Simulation summary

TiSi (Pnma), free-standing 0.5 nm thick (001) film, 8 atomic layers, both faces Si/Ti-terminated and cut 1.13 Å above the next Si/Ti layer, 300 K, current along [010] / PBEsol on rescaled r2SCAN geometries (remark: not checked against measurements) / ballistic conductance per width: 4.87 G₀/nm / ballistic conductance per cross-sectional area: 0.760 ×10¹⁵ S/m² / ratio to the bulk's ballistic conductance per area: 2.89 / ratio to the bulk's conductivity (at the same constant relaxation time): 2.80
gas-phase reaction InH2I → InH2 + I / PBE0-D3(BJ) (remark: not checked against measurements) / bond dissociation enthalpy at 298 K: 296.4 kJ/mol / reaction entropy at 298 K and 1 bar: 120 J/(mol K)
amorphous-phase In₂O₃, O atom (bonded to 3 In; to 4 In without the defect; 3.72 Å from the defect) at an O vacancy (charge +2; the missing O was bonded to 4 In; nearest metals In at 2.5 Å, In at 2.6 Å, In at 2.6 Å, In at 2.8 Å and In at 3.3 Å) / r2SCAN meta-GGA (remark: not checked against measurements; a learned potential made the glass; without the cell's charged background, about 0.2 eV higher per unit of positive charge; with the core hole its sign may differ) / initial-state O 1s binding-energy shift (relative to its element's mean in the defect-free film): -0.46 eV / initial-state O 1s binding-energy shift (relative to the same atom without the defect): -0.32 eV
quartz (O₂Si) (P3₂21, trigonal), P-for-O substitution, total spin moment of 0 μB in the +3 charge state and 1 μB in the +2 charge state / DD-r2SCAN (remark: it has rearranged away from the named sites; one charge is never the lowest (negative U); a lower electronic state was found; an unsure charge correction; one vibration describes it poorly; other motions may carry the capture; such barriers missed their lab check, and real ones can be far lower) / Marcus capture barrier (hole capture at charge +2): 0.00 eV
GaN, N interstitial, charge +1, spin 1, about Cs symmetry, nucleus: Ga with 4 N at 1.92 to 1.95 Å, 4.56 Å from the atom with the most spin, mean of 2 alike / DD-PBE0 on HSE06 geometries (remark: the isotropic part lacks core polarization) / isotropic ⁶⁹Ga hyperfine coupling a: 6.07 MHz / axial ⁶⁹Ga hyperfine coupling b (A∥ = a + 2b): 0.93 MHz
AlB2-type B₂Sc (P6/mmm, hexagonal), (112̄0)-oriented single crystal, current in the (112̄0) plane at 90° to [0001], completely diffuse boundary scattering at the surfaces / r2SCAN + a Boltzmann size-effect model (remark: not checked against measurements; its bulk resistivity comes from a calculation that missed its lab check) / thin-film resistivity at 295 K (5 nm thick): 17.3 μΩ cm / thin-film resistivity at 295 K (10 nm thick): 13.0 μΩ cm / thin-film resistivity at 295 K (20 nm thick): 10.6 μΩ cm
Co substituting for Ir at the Σ5 (310)[001] symmetric tilt grain boundary in IrAl with the CsCl structure, solute coverage of one atom per 0.85 nm² / RPBE (remark: not checked against measurements) / Rice-Wang change in the work of separation per solute atom (negative if embrittling) (solute at its most stable site on either fracture surface): 0.14 eV
a-HfO₂ with Pt(111) top and bottom electrodes, O atom (bonded to 4 Hf at 2.07 to 2.37 Å; 3.1 Å into the amorphous HfO2 from the electrode's outer plane) in a stack / LAK ΔSCF on r2SCAN geometries (remark: atoms' shifts narrowly missed their lab check; one small model of the interface; the stack has a lower, rebuilt form; the oxide's binding energies are probably too high) / core-level O 1s binding energy (from the Fermi level, calibrated to one measured line): 529.76 eV
H/Si(100)-(2×1) (1 H per dimer atom, then H → F at 3.4 nm⁻²), recoil ejection of SiF from the surface, single 8.689 eV recoil event, entire SiF fragment knocked perpendicularly away from the surface, initially held by 3 Si–Si bonds with its Si atom 1.51 Å lower than the highest atom, lateral cell area 1.18 nm², 0 K / r2SCAN molecular dynamics / rise of the SiF (at 101.8 fs): 3.51 Å / rise of the SiF (at 128.8 fs): 4.01 Å / rise of the SiF (at 160.3 fs): 4.51 Å
amorphous In-Ga-Zn oxide (In:Ga:Zn = 4:2:3), O atom (bonded to 3 In and 1 Zn; 3.05 Å from the defect) at interstitial H (charge +1; as a hydroxyl; nearest metals Zn at 2.3 Å, In at 2.6 Å, In at 2.6 Å, Zn at 2.6 Å and In at 3.0 Å) / r2SCAN meta-GGA (remark: such values missed their lab check; a learned potential made the glass; the structure isn't a minimum in HSE06; includes a lasting rearrangement of the glass) / quadrupole coupling C_Q of ¹⁷O: 3.55 MHz / field-gradient asymmetry η: 0.12
amorphous Al₂O₃ with 7.2×10¹⁴ OH/cm², pyridine adsorbed, 10 Pa gas pressure, 1.11 nm² cell / transition-state theory on rev-vdW-DF2//r2SCAN+rVV10 (remark: not checked against measurements; includes a surface proton's move; one patch of a glass that a learned potential made; the slab has a lower form) / log10 of the equilibrium fractional coverage by the intact molecule, ignoring reactions (250 °C): -1.2
gas-phase dissociation Hf(NMe2)3 → Hf(NMe2)2 + NMe2 / r2SCAN-D4//ωB97X-D3(BJ) (remark: not checked against measurements) / bond dissociation energy at 0 K: 3.92 eV